With scalar-relativistic MP2, we obtain for an isolated pair of neutral N and Cs atoms (lowest electronic state found, classical scattering by the repulsive part of the potential, by centre-of-mass energy) (remark: not checked against measurements) a transport cross section at 100 eV of 3.14 Å², a transport cross section at 300 eV of 1.85 Å², a transport cross section at 1000 eV of 0.877 Å² and a transport cross section at 3000 eV of 0.391 Å².
Calculations on gaseous MoO(NH2) (name: amidooxomolybdenum) with PBE0-D3(BJ)//ωB97X-D3(BJ) (remark: the doublet is spin-contaminated, so the true gap may differ much) yield an electronic energy of the doublet relative to the quartet of 0.59 eV.
Calculations on the formation of [WO(O2)2(H2O)2] from [WO(O2)(OH)2(H2O)2] and H2O2 in aqueous solution with release of 2 H2O (ligand, in any protonation state: peroxide) with PBE0-D3(BJ)/SMD//B3LYP-D4 with no outer waters (remark: not checked against measurements, and ωB97M-V/SMD's mean absolute error on binding constants is 8.1 log units) yield a log K_eq at 25 °C of 3.0.
Calculations on interstitial Mo in monoclinic HfO2 in P21/c (charge +2, spin 1, about Ci symmetry, nucleus: O with 1 Mo at 2.05 Å and 3 Hf at 2.16 to 2.20 Å, 2.05 Å from the atom with the most spin, mean of 2 alike) with DFT-HSE06 (remark: the ground state is unsure) yield a local p-channel spin population (PAW-sphere projection) of 0.045 electrons.
With HSE06 on r2SCAN geometries, we obtain for an O atom (bonded to 2 Ga and 1 Zn; 3.57 Å from the defect) at interstitial H (charge +1; as a hydroxyl; nearest metals Zn at 2.4 Å, Zn at 2.4 Å, In at 2.7 Å, In at 2.7 Å and In at 2.7 Å) in low-density amorphous InGaZnO4 (5.24 g/cm³) (remark: such values missed their lab check; a learned potential made the glass) a C_Q (e²qQ/h) of ¹⁷O of 4.83 MHz.
Calculations on SiH2Cl2_ads on molybdenum (111) with rev-vdW-DF2 (remark: some starts fell apart, so it may be short-lived) yield a minimum bond length from adsorbed-species silicon to surface molybdenum of 2.49 Å, a minimum bond length from adsorbed-species hydrogen to surface molybdenum of 1.87 Å, a minimum bond length from adsorbed-species chlorine to surface molybdenum of 2.58 Å, a longest Cl–Si bond in the adsorbed species of 2.25 Å and a longest Si–H bond in the adsorbed species of 1.74 Å.
With scalar-relativistic r2SCAN, we obtain for an isolated Ru⁰–Cd⁰ atom pair (μ < 0 if Cd is δ−, lowest-energy electronic solution found) a μ(R = 0.8 Å) of -1.21 D, a μ(R = 0.9 Å) of -1.60 D, a μ(R = 1 Å) of -2.23 D, a μ(R = 1.1 Å) of -2.30 D, a μ(R = 1.2 Å) of -4.44 D and a μ(R = 1.3 Å) of -3.88 D.
With B3LYP-D4/C-PCM, we obtain for the second intermediate in the aqueous cleavage of the Si-O bond of Si(OH)3-OSi(OH)F2 (a cluster model of SiO2) by acid hydrolysis with H3O⁺ (3 further explicit waters, etchant at 1 mol/L, associative path; at this point: adduct) a distance between the central Si and the leaving O of 1.981 Å.
With rev-vdW-DF2, we obtain for the Ag_Ti defect 1.8 Å beneath the Si-terminated (111) surface of C54-TiSi2 (indexed with a < b < c, Ag off-site after relaxation) (remark: the clean surface is partly reconstructed) a perpendicular height of silver measured from the outermost atoms of the clean surface of -0.21 Å, a distance of Ag from the ideal lattice position of 1.55 Å, a minimum Ag–Si interatomic distance of 2.54 Å, a net charge on silver (Bader partitioning) of -0.19 e and a maximum host-atom displacement Δr_max of 0.36 Å.
Calculations on Si substituting for Sc at the Σ5 (310)[001] symmetric tilt grain boundary in L1_2-Al3Sc (area per solute atom of 1.06 nm²) with RPBE (remark: not checked against measurements) yield an energy change on moving the solute from a substitutional site in bulk Al3Sc to the most stable segregation site of -1.24 eV.
With optB88-vdW//r2SCAN+rVV10, we obtain for the reaction [C6H17N2Si]* + MoO2Cl2 → Cl* + [C6H17N2Si]MoO2Cl* at a full inhibitor layer of bis(dimethylamino)dimethylsilane (bound by SiMe2(NMe2)2 → SiC6H17N2* + ½ H2; 1.9 per nm²) on bare Ru(0001) (1.57 nm² cell) (remark: not checked against measurements) an adsorbed-product state energy with respect to the isolated reactants of -0.88 eV.
Calculations on a Mo substitutional (Mo_C) in C in Fd-3m, cubic (overall spin moment 0 μB when the defect charge is +2, 1 μB when it is +1) with DD-r2SCAN + one-dimensional multiphonon theory with HSE06 coupling (remark: such values missed their lab check badly, and real capture can be far faster) yield a hole capture cross-section σ_p at room temperature via direct multiphonon emission, defect charge q = +1 before capture of 1.2e-23 cm².